First-principles data

substrate-free HfO2 film with a thickness of 4 cation layers, cut parallel to the (010) plane of the polar Pca21 crystal, bulk P along [001], H2O surface density of 2 per 26 Å² on each of the two faces
functional: r2SCAN+rVV10
remark: not checked against measurements
effective coordination number in cation layer 1 (counted from the surface, mean of both faces): 6.8
effective coordination number in cation layer 2 (counted from the surface, mean of both faces): 6.9

a free-standing (011) film of 8 cation layers cut from monoclinic (P21/c) ZrO2, with 2 × (O replaced by 2 F) on each face per 38 Å² cell
functional: r2SCAN+rVV10
remark: not checked against measurements
effective coordination number in cation layer 1 (counted from the surface, mean of both faces): 5.6
effective coordination number in cation layer 2 (counted from the surface, mean of both faces): 6.7
effective coordination number in cation layer 3 (counted from the surface, mean of both faces): 6.6
effective coordination number in cation layer 4 (counted from the surface, mean of both faces): 6.7

substrate-free Hf0.5Zr0.5O2 film with a thickness of 8 cation layers, cut parallel to the (101) plane of the polar Pca21 crystal, polar axis along c, alternating Hf and Zr planes, 4 H2O adsorbed on each surface and 1 H⁺ transferred from the positive to the negative surface per 37 Å² cell
functional: r2SCAN+rVV10
remark: not checked against measurements
effective coordination number in cation layer 1 (counted from the polarization's positive face): 7.0
effective coordination number in cation layer 2 (counted from the polarization's positive face): 6.7
effective coordination number in cation layer 3 (counted from the polarization's positive face): 6.8
effective coordination number in cation layer 4 (counted from the polarization's positive face): 6.7
effective coordination number in cation layer 5 (counted from the polarization's positive face): 6.8
effective coordination number in cation layer 6 (counted from the polarization's positive face): 6.7